At the RPBE//r²SCAN+rVV10 level, the etch step Br2(g) → Br (on 1 O) + Br (on 1 Ti) (Br2 breaking its Br-Br bond) on pristine (101) facet of anatase TiO2 (1.16 nm² cell) (remark: not checked against measurements; a lower path may exist) shows an activation barrier (from the adsorbed state) of 1.34 eV, a transition-state energy (relative to the separated reactants) of 1.48 eV, a reverse barrier of 0.35 eV and an overall barrier (largest rise from any state to a later one) of 1.48 eV.
According to BEEF-vdW on rescaled rev-vdW-DF2 geometries, O incorporated interstitially just under the mixed Al–Ni termination of NiAl(110) (1.4 O atoms/nm², most stable site up to 2.15 Å deep) (remark: the same calculation in rev-vdW-DF2 missed its lab check on pure metals) has an absorption energy (O taken from gaseous H2O minus H2, negative if exothermic) of 1.53 eV and an energy relative to O on the surface of 2.29 eV.
According to transition-state theory on HSE06-D3(BJ)//r²SCAN+rVV10 with a ωB97M-V cluster correction, the reaction SiHCl3(g) → SiHCl2* + Cl* (dissociative adsorption) at the two atoms of one dimer (bare Ge and bare Ge) on otherwise H-terminated Si0.5Ge0.5(001)-(2×1), coherently strained to Si (−2.0% strain) (2.36 nm² cell) (remark: r2SCAN+rVV10 missed its lab check on barriers; one random arrangement of the alloy) has a log10 of the rate constant of crossing the barrier in s⁻¹ (from the adsorbed state, 800 °C) of 8.9 and a log10 of the rate constant of crossing the barrier in s⁻¹ (from the adsorbed state, 1000 °C) of 9.3.
At the r²SCAN on HSE06 geometries level, interstitial In in zinc-blende InP in F-43m (charge +2, spin 1/2, about Td symmetry, nucleus: P with 4 In at 2.54 to 2.57 Å, 6.46 Å from the atom with the most spin, mean of 12 alike) shows a net spin on the atom (in its Voronoi cell) of 0.013 electrons.
According to DD-PBE0 on r²SCAN geometries, an interstitial Cu atom in OSG (SiCOH) with two methyl groups per three Si atoms (charge -1, Fermi level at mid-gap, mean over cells' lowest sites) (remark: not checked against measurements; the glass is a bond-switching model) has a solution energy (against a free Cu atom) of 1.78 eV.
According to r²SCAN+rVV10, Y adatom on a free-standing 1H-MoS2 monolayer with a nearest-neighbour S divacancy in the top layer (remark: not checked against measurements; the top is a crossing of two electronic states) has a barrier to pass through the sheet from where it lands (from above) of 5.02 eV and a barrier to pass through the sheet from where it lands (from below) of 3.37 eV.
According to ωB97M-V/SMD//B3LYP-D4, the first transition state in the aqueous cleavage of the Si-O bond of Si(OH)2-O in the ring Si(OH)2O(SiH2O)2 (a cluster model of strained SiO2) by water (helped by H3PO4) (3 further explicit waters, etchant at 1 mol/L, associative path; at this point: Si-O forms) has a Si-O Wiberg bond order (bond to the leaving group) of 0.61, an intrinsic atomic orbital charge on the central Si of 1.89 e, an intrinsic atomic orbital charge on the leaving O of -1.00 e and a Si-O Wiberg bond order (forming bond) of 0.20.
At the r²SCAN-D4/SMD//B3LYP-D4 level, the solution-phase reaction H3PO4 + SiCl(OH)2(NHSiH3) → SiH3(NH2) + SiCl(OH)2(OP(O)(OH)2) with water as the solvent (undissociated molecules at 1 mol/L in pure water, no explicit solvent) (remark: checked against only a few measurements) shows a Gibbs energy of reaction at 25 °C of -22.3 kJ/mol.
At the PBE0-D3(BJ)//ωB97X-D3(BJ) level, the homogeneous gas-phase silylation step In(CH3)3 + SiH2Cl2 → In(SiHCl2)(CH3)2 + CH4 (remark: not checked against measurements) shows an activation enthalpy at 298 K (from separated reactants, singlet path) of 119.4 kJ/mol.
According to HSE06-D3(BJ)//r²SCAN+rVV10, the etch step (*Si)SiH2Cl → *SiH + SiHCl(g) (SiHCl leaving) on Si(111) with every top Si atom bearing a single H (1.15 nm² cell) (remark: r2SCAN+rVV10 missed its lab check on desorption) has a reaction energy (to the separated products) of 2.64 eV.
At the ωB97M-V/SMD//B3LYP-D4 with no outer waters and a literature proton hydration energy level, the aqueous equilibrium [TeOF(OH)4]⁻ ⇌ [TeO2F(OH)3]²⁻ + H⁺ (remark: this method missed its lab check; the method's mean absolute error on like measurements is 4.1 log units) shows a pKa at 25 °C of 13.1 and a standard Gibbs energy of reaction at 25 °C of 74.6 kJ/mol.
According to DD-PBE0 on r²SCAN+rVV10 geometries, a perovskite cell of 8 SrTiO3 units with co-substitution of 2 Sr by La and 2 Ti by Sc (one quasi-random cell, stress-free, space group Cc) (remark: not checked against measurements) has a calculated band gap of 3.87 eV.
At the rev-vdW-DF2 level, MoO2(acac)2 adsorbed on Mo(321) (acac: acetylacetonate) (remark: some starts fell apart, so it may be short-lived) shows a zero-point energy change on adsorption of -0.14 eV, a net Bader charge on the adsorbate of -3.16 e, a work function change on adsorption (one adsorbate per 1.67 nm²) of -0.89 eV and a highest harmonic wavenumber of the adsorbate of 3091 cm-1.
At the r2SCAN level, a Zn atom (bonded to 4 O; 2.76 Å from the defect) at an O vacancy (charge 0; the missing O was bonded to 1 Ga and 2 Zn; nearest metals Zn at 1.3 Å, Ga at 1.8 Å, Zn at 2.8 Å, Ga at 3.0 Å and Zn at 3.1 Å) in Ga-Zn-O in the amorphous phase (Ga:Zn at. ratio 2:1) (remark: not checked against measurements; a learned potential made the glass; includes a lasting rearrangement of the glass; with the core hole its sign may differ) shows an initial-state Zn 1s binding-energy shift (relative to its element's mean in the defect-free film) of 0.37 eV and an initial-state Zn 1s binding-energy shift (relative to the same atom without the defect) of 0.44 eV.
According to scalar-relativistic ωB97M-V, an isolated C⁰–Cd⁰ atom pair (lowest electronic state found, relative to the separate atoms) (remark: not checked against measurements) has an interaction energy (1.6 Å apart) of 2.319 eV, an interaction energy (1.8 Å apart) of 0.144 eV and an interaction energy (2 Å apart) of -0.648 eV.
According to optB88-vdW//r²SCAN+rVV10, RuO4 adsorbed on a full inhibitor layer of 1,2,4-triazole (bound by triazole → C2H3N3*; 3.8 per nm²) on clean Ru(0001) surface (1.57 nm² cell) (remark: not checked against measurements) has a molecular adsorption energy (negative if bound) of -2.46 eV.
According to one-shot HSE06 on r²SCAN+rVV10 orbitals and geometries, a free-standing (001) slab of monoclinic (P21/c) HfO2 with 6 cation layers (with 1 × (O replaced by NH) on each face per 26 Å² cell) (remark: not checked against measurements; sensitive to the arrangement of H) has a change in ionisation energy from the bare film (from the bulk band edge, mean of both faces) of -1.02 eV.
According to PBE0-D3(BJ)//ωB97X-D3(BJ), the gas-phase electron-impact dissociative ionization InI + e⁻ → In⁺ + I + 2e⁻ (remark: not checked against measurements) has a thermochemical threshold energy at 0 K of 9.06 eV.
At the HSE06 on r²SCAN geometries level, a Zn atom (neighbours O at 1.98, 2.00, 2.11, 2.14 and 2.24 Å; nearest metal Ga at 2.85 Å; 2.56 Å from the defect) at interstitial H (charge +1; as a hydroxyl; nearest metals Ga at 2.4 Å, In at 2.5 Å, Zn at 2.6 Å, In at 2.6 Å and Zn at 3.0 Å) in amorphous In-Ga-Zn oxide (In:Ga:Zn = 2:1:1) (remark: such values missed their lab check; a learned potential made the glass) shows a quadrupole coupling C_Q of ⁶⁷Zn of -9.1 MHz and a field-gradient asymmetry η of 0.63.
According to RPBE, Co on Nb's site in NbSi2 in P6222 (remark: not checked against measurements; it's magnetic in only some functionals) has a formation energy relative to that of Co's most stable site (extreme Nb-rich limit, where a native defect costs no energy) of 2.63 eV, a formation energy relative to that of Co's most stable site (extreme Si-rich limit, where a native defect costs no energy) of 0.00 eV and a formation energy relative to that of Co's most stable site (chemical potentials midway between their two extremes) of 0.00 eV.
At the r2SCAN level, the Ni_C defect in cubic C (carbon) in Fd-3m (net spin 1 μB at charge +1 and 2 μB at charge 0) (remark: the spin is unsure; the carrier changes its orbital on the way; such barriers missed their lab check, and real ones can be far lower) shows a Marcus capture barrier (hole capture at charge 0) of 1.17 eV.
At the r2SCAN level, a Zn atom (bonded to 4 O; 2.88 Å from the defect) at an O vacancy holding two H (charge 0; as two H on metals; the missing O was bonded to 1 In, 1 Ga and 2 Zn; nearest metals Zn at 2.0 Å, Zn at 2.0 Å, Ga at 2.5 Å, In at 2.8 Å and Zn at 3.1 Å) in amorphous InGaZnO_x (In/Ga/Zn molar ratio 2/1/2) (remark: such values missed their lab check; a learned potential made the glass; includes a lasting rearrangement of the glass) shows a quadrupole coupling C_Q of ⁶⁷Zn of 8.3 MHz and a field-gradient asymmetry η of 0.54.
At the HSE06 on r²SCAN+rVV10 geometries level, a free-standing (10-11) film of 2 cation layers cut from hexagonal (P-3m1) La2O3 (indexed on a 3.9 × 3.9 × 6.1 Å cell, bare) (remark: not checked against measurements; the film left that phase as it relaxed, and what it became depends on the search; the k-mesh can miss a band edge) shows an ionisation energy (mean of both faces) of 5.59 eV, an electron affinity (mean of both faces) of 1.22 eV and a calculated band gap (counting any surface states) of 4.38 eV.
At the B3LYP-D4/C-PCM level, the third intermediate in the aqueous cleavage of the Si-N bond of Si(NH2)2F-NHSiH3 (a cluster model of silicon nitride) by water (helped by HF) (3 further explicit waters, etchant at 1 mol/L, associative path; at this point: adduct) shows a Si-N distance (bond to the leaving group) of 1.713 Å, a Si-O distance (new bond) of 1.667 Å and an angle between the new bond and the bond to the leaving group of 127 degrees.
According to scalar-relativistic Hartree-Fock, an isolated Zr⁰–Ba⁰ atom pair (lowest electronic state found, relative to the separate atoms) (remark: not checked against measurements) has an interaction energy (0.8 Å apart) of 651.1 eV, an interaction energy (0.9 Å apart) of 423.4 eV, an interaction energy (1 Å apart) of 285.9 eV, an interaction energy (1.1 Å apart) of 196.1 eV, an interaction energy (1.2 Å apart) of 135.3 eV and an interaction energy (1.3 Å apart) of 93.76 eV.
According to r2SCAN, Si at the Σ5 (310)[001] symmetric tilt grain boundary in fcc Al (substituting on the most open Al site, one solute atom per 1.01 nm²) (remark: this method missed its lab check) has a segregation energy from a substitutional site in bulk Al (negative if bound) of 0.04 eV.
According to a collision-limit estimate on PBE0-D3(BJ), the gas-phase reaction SnH3I → SnH3 + I (remark: not checked against measurements) has a log10 of an upper bound on the high-pressure rate constant in s⁻¹ (200 °C) of -13.6, a log10 of an upper bound on the high-pressure rate constant in s⁻¹ (300 °C) of -8.4 and a log10 of an upper bound on the high-pressure rate constant in s⁻¹ (400 °C) of -4.8.
According to transition-state theory on ωB97M-V//PBE0-D3(BJ), the gas-phase reaction Hf(MeCp)2Me(OMe) + H2O → Hf(MeCp)2Me(OH) + MeOH (remark: not checked against measurements; the barrier from the reactants' complex may be much higher) has a log10 of the rate per molecule in s⁻¹ under 100 Pa of the co-reactant (200 °C) of -1.3, a log10 of the rate per molecule in s⁻¹ under 100 Pa of the co-reactant (300 °C) of -0.8 and a log10 of the rate per molecule in s⁻¹ under 100 Pa of the co-reactant (400 °C) of -0.5.
At the RPBE level, a single Mo adatom on W(110) with 0.25 ML In substituted into the top layer (remark: not checked against measurements; the added element's arrangement is assumed) shows a hopping diffusion barrier in the easiest direction of 2.052 eV and a barrier for exchange with a surface atom of 2.208 eV.
According to r2SCAN, a Ga atom (bonded to 4 O; 3.82 Å from the defect) at interstitial H (charge -1; as a hydroxyl; nearest metals Zn at 2.5 Å, In at 2.6 Å, Zn at 2.6 Å, In at 3.0 Å and Zn at 3.0 Å) in reduced-density amorphous InGaZnO4 (ρ = 4.75 g cm⁻³) (remark: not checked against measurements; a learned potential made the glass; it may ionize in a larger cell; metals trap two of the electrons, and in HSE06 such forms are almost never as stable as charge +1; without the cell's charged background, about 0.2 eV higher per unit of positive charge; with the core hole its sign may differ) has an initial-state Ga 1s binding-energy shift (relative to its element's mean in the defect-free film) of -0.43 eV and an initial-state Ga 1s binding-energy shift (relative to the same atom without the defect) of -0.06 eV.
At the r²SCAN+rVV10 level, a rutile cell of 8 TiO2 formula units with 4 Ti replaced with Al and 2 O atoms removed (lowest arrangement found, stress-free, space group P1, the ideal rutile cell's axes a ≤ b) (remark: not checked against measurements; the rutile cell is probably only metastable; undoped rutile TiO2 comes out much too soft; includes local shifts around the defects) shows a mean polar displacement of Ti along a of 0.051 Å, a mean polar displacement of Ti along b of 0.075 Å, a mean polar displacement of Ti along c of 0.067 Å and an ionic polarization from formal charges of 9.9 μC/cm².
According to harmonic transition-state theory on RPBE//rev-vdW-DF2, SiF2I2(ads) → SiF2I(ads) + I(ads) on CoSi(100) with mixed Co/Si termination has a log10 of the forward rate constant in s⁻¹ (200 °C) of 11.4, a log10 of the forward rate constant in s⁻¹ (300 °C) of 11.6, a log10 of the forward rate constant in s⁻¹ (400 °C) of 11.8, a log10 of the backward rate constant in s⁻¹ (300 °C, per site at unit coverages) of -1.7 and a log10 of the reaction probability per collision from the gas (300 °C) of -4.6.